| Compound | Space group | System | Method | Remark | Result |
|---|---|---|---|---|---|
| trigonal indium cerium arsenide In2CeAs2 | No. 164 | - | PBEsol | doubtful: it includes the strain energy of another functional's geometry | E_f -0.34 eV/atom |
| purple gold (AuAl2) | - | +0.5% strain applied along the [111] axis | EAM (force field) | without LO-TO splitting | maximum zone-center phonon frequency (no LO-TO splitting) 196 cm⁻¹ |
| trigonal Na6S5O | No. 157 | (0001) plane strained biaxially by +1.2% | RPBE | - | conduction-band effective mass 0.36 m₀ |
| trigonal ordered Sn0.5Ge0.25Si0.25 | No. 156 | (0001) plane strained biaxially by -0.75% | PBEsol | - | strain energy 1.306 meV per atom; average in-plane normal stress (+ tensile, − compressive) -1.035 GPa |
| tetragonal ordered Ta0.5Nb0.5Ru | No. 123 | (001) plane strained biaxially by -3.6% | AM05 | doubtful | D(E) averaged from about 0.2 eV below to about 0.2 eV above EF 0.781 states/eV per atom; strain energy 40.88 meV per atom |
| orthorhombic TaWMo intermetallic | No. 42 | (001) plane strained biaxially by +1.5% | PBE | - | calculated VBM–CBM gap 0.00 eV |
| orthorhombic aluminum tantalum oxide AlTaO4 | No. 65 | - | PBE | without LO-TO splitting | maximum zone-center phonon frequency (no LO-TO splitting) 821 cm⁻¹ |
| monoclinic ordered Cd0.5Hg0.5S | No. 8 | +1% strain applied along the [100] axis | Stillinger-Weber (force field) | - | strain energy 0.636 meV per atom; longitudinal stress in uniaxial tension (+) or compression (−) 0.795 GPa |
| monoclinic ordered W0.5Mo0.5Se1.75Te0.25 | No. 6 | - | r2SCAN+D3(BJ) | - | conduction-band effective mass 0.71 m₀ |
| rhombohedral scandium aluminum oxide ScAl3O6 | No. 146 | - | r2SCAN | doubtful | reciprocal of the direction-averaged inverse hole effective mass 1.057 m₀ |
| AgCu2Al | F-43m | - | PW91 | - | D(E) averaged from about 0.2 eV below to about 0.2 eV above EF 0.264 states/eV per atom; mean magnitude of the group velocity on the Fermi surface 12.43 10⁵ m/s |
| aluminum sulfide AlS | - | two-dimensional structure, lattice parameters set to AlSe values | PBEsol | - | electron affinity χ 3.63 eV |
| orthorhombic scandium indium nitride Sc6InN7 | No. 71 | - | LDA | - | longest Sc–neighbour distance in the first coordination sphere 2.247 angstrom |
| orthorhombic ordered Hf0.5Ti0.5B | No. 31 | - | LDA | - | calculated VBM–CBM gap 0.00 eV |
| tetragonal Pt2NCl | No. 115 | - | PBEsol | - | E_f 0.28 eV/atom |
| AuCu3As2 | P-4m2 | - | MACE-MPA-0 (machine-learned potential) | - | lowest ω_opt(Γ) (< 0 if imaginary) 43.15 cm⁻¹ |